crystal  system  functional  remark  bulk-based electron affinity of the surface with the higher vacuum level [eV]  electron affinity from the bulk CBM at the surface with the lower vacuum level [eV]
a free-standing (110) film of 4 cation layers cut from non-polar orthorhombic (Pbcn) Hf0.5Zr0.5O2  indexed on a 5.0 × 5.7 × 5.2 Å cell, Hf and Zr in alternate planes, with 3 H2O taken up on each face per 39 Å² cell  one-shot HSE06 on r2SCAN+rVV10 orbitals and geometries  not checked against measurements; it may have no barrier to the lower form; some molecules are loosely bound and turn easily; sensitive to the arrangement of H; only metastable; the k-mesh can miss a band edge  1.79  1.23